Computed values

Within HSE06 ΔSCF on r²SCAN+rVV10 geometries, a surface Al atom (bonded to 5 O; 2.4 Å below the adsorbate-free surface's top heavy atom) beside reacted BCl3 (split into BCl2 (on Al and O) and Cl (on Al)) on pristine surface of amorphous Al2O3 (surface coverage 0.90 nm⁻²) (remark: its lab check passed, but had no case like this; one small patch, and a learned potential made the glass; its calibration, in a metal, may not carry over; other products may be lower) is found to have an EB(Al 2p3/2) (adsorbate-free surface E_vac = 0, calibrated to one experimental line) of 80.02 eV. Within PBEsol ΔSCF on r²SCAN+rVV10 geometries, an Al atom (in C6H19AlN3; bonded to 3 N, and to O of the surface) of reacted Al(NMe2)3 (turned into C6H19AlN3 (with H from the slab, on Hf and O)) on amorphous HfO2 with 6.7 OH per nm² (coverage 0.84 per nm²) (remark: its lab check passed, but had no case like this; one small patch, and a learned potential made the glass; its calibration, in a metal, may not carry over; other products may be lower) is found to have an EB(Al 2p3/2) (adsorbate-free surface E_vac = 0, calibrated to one experimental line) of 78.51 eV. Within PBEsol ΔSCF on r²SCAN+rVV10 geometries, a surface Al atom (bonded to 3 N and F; 1.8 Å below the adsorbate-free surface's top heavy atom; one of 2 alike) beside intact adsorbed SiH4 on AlN(0001) with 3/4 ML of F (1 ML = one per top-layer Al atom) (surface coverage 1.00 nm⁻²) (remark: its lab check passed, but had no case like this; the slab has an unscreened polarization field; the slab's own field lowers the top's lines by roughly 0.55 eV against the substrate's; its calibration, in a metal, may not carry over; a bond of the surface opens) is found to have an EB(Al 2p3/2) (adsorbate-free surface E_vac = 0, calibrated to one experimental line) of 80.68 eV. A surface Al atom (bonded to 3 Al, and to 2 Cl and W of the adsorbate; 1.4 Å above the adsorbate-free surface's top heavy atom; one of 2 alike) beside the adsorbed product of the step WCl4* → WCl3* + Cl* (earlier: WCl5 dissociates at its bond to Cl) on clean Al(111) surface (surface coverage 0.91 nm⁻²) was studied in RPBE ΔSCF on r²SCAN+rVV10 geometries (remark: its lab check passed, but had no case like this; the product may have lower forms), where its Al 2p3/2 binding energy (referenced to the Fermi level, calibrated to one measured line) equals 73.30 eV and its Al 2p3/2 chemical shift referenced to the substrate's own Al 2p3/2 line equals 0.66 eV.